Computed values

the reactant complex of the gas-phase reaction Hf(N(CH3)2)4 + C6H5OH → Hf(OC6H5)(N(CH3)2)3 + HN(CH3)2, singlet; second reactant: a molecular model of a phenolic hydroxyl; surface modeled: an oxidised carbon mask, or a resist by PBE0-D3(BJ)//ωB97X-D3(BJ) (remark: not checked against measurements) => H<sub>rel</sub> (298 K, separated reactants as zero) -44.4 kJ/mol
Sn_4 on clean GaAs(110), most stable cluster geometry obtained, surface reaction not included by r2SCAN+rVV10 (remark: this method missed its lab check; the flat form isn't level) => E<sub>b</sub>/n relative to isolated adatoms (positive = attractive) 0.39 eV, ΔE for detaching one adatom to infinite separation on the surface 0.70 eV, E<sub>bind</sub> per atom, free-atom reference (positive = stable) 3.05 eV, E_2 + E_2 − E<sub>N</sub> (adsorbed clusters, N the total number of atoms) 0.73 eV
bare Ni(111), ordered monolayer of the carboxylic acid C3H6O2 (R-COOH → RCOO* + ½ H2, R = ethyl) by optB88-vdW on rev-vdW-DF2 geometries (remark: not checked against measurements; a small difference, which magnifies errors) => ΔE per added molecule (3.85 → 4.81 molecules/nm², ΔE < 0 favorable) -1.4 eV, ΔE per added molecule (4.81 → 5.50 molecules/nm², ΔE < 0 favorable) -0.5 eV
Si₂=N• dangling bond with added H near the polar-face Si<sub>3</sub>N<sub>4</sub>/Al<sub>0.25</sub>Ga<sub>0.75</sub>N interface, Al<sub>0.25</sub>Ga<sub>0.75</sub>N(0001) metal face/a-Si<sub>3</sub>N<sub>4</sub> interface 1, 5.4 Å into the Si<sub>3</sub>N<sub>4</sub> by DFT-HSE06 (remark: one site in one model; shallow levels aren't counted; a lower structure may be missing; a form with H as a separate proton is probably lower; a stable charge may be missing) => sole stable charge state within the Al<sub>0.25</sub>Ga<sub>0.75</sub>N band gap 0.00 e
an extra Co atom in organosilicate glass (SiCOH) with CH2 as a quarter of its bridges, charge -1, mean over cells' lowest sites by DFT-r2SCAN (remark: the glass is a bond-switching model) => Bader effective charge of Co, positive for electron loss 0.43 e, M<sub>tot</sub> 2 μ_B
[Ce(H<sub>3</sub>SiO<sub>4</sub>)<sub>2</sub>(OH)(H<sub>2</sub>O)<sub>4</sub>]⁰(aq), distorted capped trigonal prismatic, doublet, ligand bound by 2 O, protonated at O ×6; ligand, in any protonation state: silicate by B3LYP-D4/C-PCM with no outer waters => shortest Ce–O(ligand) bond length 2.328 Å, longest Ce–O_L distance 2.337 Å, d(Ce–OH) 2.344 Å, distance from Ce to the nearest coordinated water oxygen 2.663 Å, longest Ce–water bond distance 2.709 Å
vapor-phase exchange reaction of SiH(CH<sub>3</sub>)<sub>2</sub>(N(CH<sub>3</sub>)<sub>2</sub>) with AlH<sub>3</sub> producing SiH<sub>2</sub>(CH<sub>3</sub>)(N(CH<sub>3</sub>)<sub>2</sub>) and AlH<sub>2</sub>(CH<sub>3</sub>) by ωB97X-D3(BJ) => reaction entropy ΔS<sub>r</sub> (298 K, 1 bar) 22.6 J/(mol K), ZPE contribution to the enthalpy of reaction 2.0 kJ/mol
non-crystalline In–Ga–Zn oxide with [In]:[Ga]:[Zn] = 2:3:1, O atom (bonded to 1 In and 2 Ga; 2.63 Å from the defect) at interstitial H (charge -1; as a hydroxyl; nearest metals Ga at 2.3 Å, Ga at 2.3 Å, Ga at 2.7 Å, In at 2.8 Å and In at 2.9 Å) by DFT-r2SCAN (remark: such values missed their lab check; a learned potential made the glass; metals trap two of the electrons, and in HSE06 such forms are almost never as stable as charge +1) => C_Q(¹⁷O) 5.67 MHz, EFG tensor asymmetry 0.05
rearranged form of fluorinated β-Ga2O3(010), with terminal F and bridging F, recoil ejection of F from the surface, 6.866 eV primary knock-on atom F, 0.31 Å deeper than the outermost atom, 2 F–Ga bonds to the slab, directed along the normal toward vacuum, 1.37 nm² cell, 0 K, one simulation by r2SCAN molecular dynamics => magnetization integrated over the atomic spheres of the F at 6.65 fs 0.00 μ_B, magnetization integrated over the atomic spheres of the F at 14.44 fs 0.00 μ_B, magnetization integrated over the atomic spheres of the F at 22.54 fs 0.00 μ_B, magnetization integrated over the atomic spheres of the F at 35.24 fs 0.47 μ_B, magnetization integrated over the atomic spheres of the F at 51.75 fs 0.62 μ_B, magnetization integrated over the atomic spheres of the F at 69.75 fs 0.69 μ_B
diffusion of the pair of substitutional Cl and a vacancy on Al sites along the coincidence interface of Al3Sc(111) with Ru(0001), matched at 3:13 surface cells, rotated by 16.1°, Ru strained by 2.7% and 2.7% by RPBE (remark: the same calculation in r2SCAN missed its lab check; an idealized interface) => migration barrier along [10-1] 1.97 eV, migration barrier along [-12-1] 1.97 eV, minimum migration barrier over directions, relative to the bulk value 0.56 eV, migration barrier in the easiest direction minus the bulk's, plus the segregation energy -0.52 eV
amorphous indium-gallium oxide (1:5 In:Ga), Ga atom (bonded to 5 O; to 4 O without the defect; 3.36 Å from the defect) at an O vacancy holding one H (charge +1; as H on metal; the missing O was bonded to 3 Ga; nearest metals Ga at 1.8 Å, Ga at 2.0 Å, Ga at 2.1 Å, Ga at 3.1 Å and Ga at 3.6 Å) by HSE06 on r2SCAN geometries (remark: such values missed their lab check; a learned potential made the glass) => ⁷¹Ga NMR quadrupolar coupling parameter C_Q -22.5 MHz
monoclinic hafnium oxide (space group P2<sub>1</sub>/c), Nb-on-Hf substitution adjacent to a Zr-on-Hf substitution, charge +1, atom: Zr with 7 O at 2.04 to 2.25 Å, part of the defect by HSE06 ΔSCF on r2SCAN geometries (remark: such values missed their lab check, which had only other elements) => Zr 3d BE shift referenced to the zirconium-on-hafnium defect with charge 0 0.27 eV